SnV16S24 (P-31m, no. 162)
functional: r2SCAN
formation energy: -1.2 eV/atom

Er2ZrNi2 (R-3, no. 148)
functional: r2SCAN
formation energy: -0.3 eV/atom

Cs2PaO3 (Cmcm, no. 63)
functional: r²SCAN+rVV10
formation energy: -2.6 eV/atom

BaLaTh2Sb3Te (P4/mmm, no. 123)
functional: r2SCAN
formation energy: -1.4 eV/atom